{"compound": "alpha-LiMgP", "system": "Se_P defect, 1/16 substitution", "method": "DFT (PBEsol)", "substitution energy [eV]": -0.05}
{"compound": "SnSiGe2", "space_group": "R3m", "system": "B substituting for Si (site 2 of 2), 1 in 8", "method": "DFT (r2SCAN)", "remark": "doubtful: it includes the strain energy of another functional's geometry", "substitution energy [eV]": 1.26}
{"compound": "AlPO4", "space_group": "I-4", "system": "Ga substituting for Al, 1 in 5", "method": "PET-OMat-S (machine-learned potential)", "substitution energy [eV]": 3.28}
{"compound": "Ca2SnPCl3", "space_group": "P4/mmm", "system": "S substituting for P, 1 in 4", "method": "DFT (PBEsol)", "substitution energy [eV]": -0.99}
{"compound": "MoPI", "space_group": "P63mc", "system": "Se substituting for I, 1 in 8", "method": "r2SCAN+rVV10", "substitution energy [eV]": -1.30}
{"compound": "orthorhombic NaSnP", "space_group": "Cmc21", "system": "Si_P defect, 1 in every 8, with +1% equibiaxial strain parallel to (10-10) in the ordered crystal's frame", "method": "DFT (PBEsol)", "remark": "doubtful: it includes the strain energy of another functional's geometry", "substitution energy [eV]": 1.52}
{"compound": "cubic Co3NiSi8", "space_group": "Pm-3m", "system": "Ru_Ni defect, 1/4 substitution", "method": "PW91", "remark": "doubtful: it includes the strain energy of another functional's geometry", "substitution energy [eV]": 0.68}
{"compound": "rhombohedral Na3SbSeS3", "space_group": "R3m", "system": "Sn_Sb defect, 1/4 substitution", "method": "MACE-MPA-0 (machine-learned potential)", "substitution energy [eV]": -0.25}
{"compound": "SiC", "space_group": "P3m1", "system": "N substituting for C (site 3 of 5), 1 in 20", "method": "PET-OMat-S (machine-learned potential)", "substitution energy [eV]": -1.15}
{"compound": "Al6As5Sb", "space_group": "P3m1", "system": "Te substituting for As (site 2 of 5), 1 in 20", "method": "PBE+D3(BJ)", "remark": "doubtful: it includes the strain energy of another functional's geometry", "substitution energy [eV]": 1.12}
{"compound": "ScGe2SbTe5", "space_group": "P3m1", "system": "Hf substituting for Sc, 1 in 4", "method": "revPBE", "remark": "doubtful: it includes the strain energy of another functional's geometry", "substitution energy [eV]": 1.36}
{"compound": "cubic Li3TlTe3", "space_group": "Pm-3m", "system": "Pb_Tl defect, 1/8 substitution", "method": "optB88-vdW", "remark": "doubtful: it includes the strain energy of another functional's geometry", "substitution energy [eV]": -0.28}
{"compound": "rhombohedral NaLiTa2O6", "space_group": "R3", "system": "Cd_Li defect, 1/4 substitution", "method": "DFT (PBE)", "remark": "doubtful: it includes the strain energy of another functional's geometry", "substitution energy [eV]": 3.40}
{"compound": "rhombohedral Y2CoAgSb2", "space_group": "R3m", "system": "Au_Ag defect, 1/4 substitution", "method": "DFT (PBEsol)", "substitution energy [eV]": -0.76}
{"compound": "hexagonal Mo3TlTe3", "space_group": "P63/m", "system": "Zn_Tl defect, 1/4 substitution", "method": "PET-MAD-S 1.6 (machine-learned potential)", "substitution energy [eV]": 1.46}
{"compound": "GeSiO4", "space_group": "P21212", "system": "Bi substituting for Ge, 1 in 4", "method": "DFT (LDA)", "remark": "doubtful: it includes the strain energy of another functional's geometry", "substitution energy [eV]": 5.03}
{"compound": "hexagonal HfZrAs2", "space_group": "P-6m2", "system": "P_As defect (next to 6 Zr), 1/16 substitution", "method": "MACE-MPA-0 (machine-learned potential)", "substitution energy [eV]": -0.22}
{"compound": "orthorhombic InGaPAs", "space_group": "I212121", "system": "Se_As defect, 1/8 substitution", "method": "DFT (r2SCAN)", "substitution energy [eV]": 0.50}
{"compound": "monoclinic GeSi7", "space_group": "Pm", "system": "As_Ge defect, 1/4 substitution", "method": "DFT (PBE)", "substitution energy [eV]": 0.43}
{"compound": "cubic MgNi2Ga", "space_group": "Fm-3m", "system": "In_Mg defect, 1/8 substitution", "method": "DFT (LDA)", "remark": "doubtful: it includes the strain energy of another functional's geometry", "substitution energy [eV]": 0.23}
{"compound": "WMoSeTe3", "space_group": "P3m1", "system": "I substituting for Te (site 2 of 3), 1 in 12", "method": "PET-OMAD-S (machine-learned potential)", "remark": "doubtful: it includes the strain energy of another functional's geometry", "substitution energy [eV]": 0.71}
{"compound": "cubic Mo3Ir", "space_group": "Pm-3n", "system": "Ni_Ir defect, 1/8 substitution", "method": "rSCAN", "remark": "doubtful: it includes the strain energy of another functional's geometry", "substitution energy [eV]": 0.57}
{"compound": "hexagonal NbWTe4", "space_group": "P-6m2", "system": "As_Te defect (next to 3 W), 1/16 substitution", "method": "PET-OMat-S (machine-learned potential)", "remark": "doubtful: it includes the strain energy of another functional's geometry", "substitution energy [eV]": 0.57}
{"compound": "beta-InSe", "space_group": "P63/mmc", "system": "As_Se defect, 1/16 substitution", "method": "PBE+rVV10L", "remark": "doubtful: it includes the strain energy of another functional's geometry", "substitution energy [eV]": 1.53}
{"compound": "InAlAsSb", "space_group": "R3m", "system": "S substituting for As, 1 in 7", "method": "DFT (PBE)", "remark": "doubtful: it includes the strain energy of another functional's geometry", "substitution energy [eV]": 0.32}
{"compound": "hexagonal close-packed Os", "system": "Ag_Os defect, 1/36 substitution", "method": "DFT (PBE)", "substitution energy [eV]": 2.29}
{"compound": "rhombohedral CdZnSSe", "space_group": "R3m", "system": "Ga_Zn defect (next to 4 S), 1/8 substitution", "method": "PBE+D4", "remark": "doubtful: it includes the strain energy of another functional's geometry", "substitution energy [eV]": 1.05}
{"compound": "rock-salt TiC", "space_group": "Fm-3m", "system": "Hf_Ti defect, 1/16 substitution", "method": "AM05", "remark": "doubtful: it includes the strain energy of another functional's geometry", "substitution energy [eV]": 0.28}
{"compound": "orthorhombic AlB2N3", "space_group": "Imm2", "system": "O_N defect (4-fold site), 1/15 substitution", "method": "SevenNet-0 (machine-learned potential)", "substitution energy [eV]": -2.24}
{"compound": "GeSe", "system": "Sb_Ge defect in a sheet, 1/16 substitution", "method": "r2SCAN+rVV10", "remark": "doubtful: it includes the strain energy of another functional's geometry", "substitution energy [eV]": 0.93}
{"compound": "LiC6", "space_group": "P6/mmm", "system": "Cu substituting for Li, under -3% of biaxial strain in the (0001) plane, 1 in 6", "method": "DFT (PBEsol)", "substitution energy [eV]": 2.82}
{"compound": "MgZn3O4", "space_group": "Pm", "system": "Cu substituting for Zn (site 2 of 6), 1 in 12", "method": "r2SCAN+rVV10", "remark": "doubtful: it includes the strain energy of another functional's geometry", "substitution energy [eV]": 2.61}